Calculated properties

CHGNet 0.3.0 (machine-learned potential) run on IrSb2 [#14], (001) facet, 9.1 Å film finished: E_surf = 0.44 J/m²
PBEsol run on RhPdZnAl [#99], (110) facet, 10.7 Å film finished: E_surf = 1.73 J/m²
WC run on VMoTaO6 [#113], (101) facet, 8.3 Å film (remark: doubtful: it includes the strain energy of another functional's geometry) finished: E_surf = 1.77 J/m²
PET-MAD-S 1.6 (machine-learned potential) run on VMo11 [#71], (001) facet, 6.6 Å film finished: E_surf = 2.99 J/m²
r²SCAN run on Ca2Cu2PAs [#187], (11-20) facet, 6.1 Å film finished: E_surf = 1.20 J/m²
HSE06 run on MgY2Ga2 [#127], (100) facet, 14.6 Å film (remark: doubtful: it includes the strain energy of another functional's geometry) finished: E_surf = 1.39 J/m²
PET-OMAD-S (machine-learned potential) run on Sr2Pt2GaAl [#72], (110) facet, 11.4 Å film finished: E_surf = 0.80 J/m²
SevenNet-l3i5 (machine-learned potential) run on LaRuCo2 [#160], (11-20) facet, 4.1 Å film finished: E_surf = 1.44 J/m²